{"formula": "Ba2Hg", "sg": "I4/mmm, No. 139", "case": "Ga-for-Hg substitution, 1/9 substitution", "xc": "r²SCAN", "substitution energy E_sub [eV]": 0.3}
{"formula": "D019 Co3Mo", "case": "Mn-for-Mo substitution, 1/6 substitution", "xc": "SevenNet-l3i5 (machine-learned potential)", "substitution energy E_sub [eV]": 0.4}
{"formula": "GaIr2Zn2", "sg": "P4/mbm, No. 127", "case": "Sn-for-Zn substitution, 1/12 substitution", "xc": "r²SCAN", "substitution energy E_sub [eV]": 0.6}
{"formula": "benitoite-type BaO9Si4", "case": "Rh-for-Si substitution (4-fold site), 1/8 substitution", "xc": "MS1", "remark": "doubtful: it includes the strain energy of another functional's geometry", "substitution energy E_sub [eV]": 8.0}
{"formula": "AlC2Ta3 MAX phase", "case": "In-for-Ta substitution (3-fold site), 1/24 substitution", "xc": "OFR2", "remark": "doubtful: it includes the strain energy of another functional's geometry", "substitution energy E_sub [eV]": 3.8}
{"formula": "famatinite-type Cu3SbSe4", "case": "Mn-for-Sb substitution, 1/4 substitution", "xc": "DFT-LDA", "remark": "doubtful: it includes the strain energy of another functional's geometry", "substitution energy E_sub [eV]": 0.3}
{"formula": "La6NOSn2", "sg": "Fm-3m, No. 225", "case": "C-for-N substitution, 1/4 substitution", "xc": "r²SCAN", "substitution energy E_sub [eV]": 2.4}
{"formula": "BaGaMg", "sg": "P4/nmm, No. 129", "case": "Sn-for-Ga substitution, 1/8 substitution", "xc": "r²SCAN", "substitution energy E_sub [eV]": -0.9}
{"formula": "ordered In0.5Al0.5Se", "sg": "I4/mcm, No. 140", "case": "Te-for-Se substitution, 1/16 substitution", "xc": "HSE", "remark": "doubtful: it includes the strain energy of another functional's geometry", "substitution energy E_sub [eV]": 0.8}
{"formula": "orthorhombic ruthenium diboride", "case": "Ga-for-Ru substitution, 1/8 substitution", "xc": "HSE", "substitution energy E_sub [eV]": 3.8}
{"formula": "anti-ThCr2Si2-type BiLa2O2", "case": "C-for-O substitution, 1/10 substitution", "xc": "r²SCAN", "substitution energy E_sub [eV]": 8.6}
{"formula": "VPdTe4", "case": "Fe substituting for V in a sheet, 1 in 6", "xc": "GGA-PBEsol", "substitution energy E_sub [eV]": 0.9}